Task: estimate the r2SCAN+rVV10 with HSE06 band edges result for Pm-3m SrTiO3(110) on P-3m1 BaMg2P2(0001).
Answer: VBM of the film relative to the substrate -2.94 eV and CBM of the film relative to the substrate -1.36 eV

Task: estimate the r2SCAN+rVV10 with HSE06 band edges result for RuAl2(001) [Fddd] deposited on GaN(110) [F-43m].
Answer: VBM of the film relative to the substrate 2.15 eV and CBM of the film relative to the substrate -0.257 eV